Simulation summary

[AM05] CoNi5 in P4/mmm: average DOS within approximately ±0.2 eV of the Fermi level = 1.406 states/eV per atom, spin polarisation near the Fermi level = -75.84 %, largest atomic spin magnetic moment = 1.627 μ_B
[DFT (r2SCAN)] Ba2HfTaO6 in P4/mmm, ε_biax = +1% in the (110) plane: average DOS within approximately ±0.2 eV of the Fermi level = 0.248 states/eV per atom, strain-induced change in total energy = 3.029 meV atom⁻¹, mean in-plane stress (negative in compression) = 3.659 GPa
[DFT (r2SCAN)] CaAg2Ga3 in P6/mmm, constrained to the SrAg2Ga3 lattice: average DOS within approximately ±0.2 eV of the Fermi level = 0.275 states/eV per atom
[DFT-PBEsol] CrRhNi6 in Fmmm: average DOS within approximately ±0.2 eV of the Fermi level = 1.421 states/eV per atom, largest atomic spin magnetic moment = 1.091 μ_B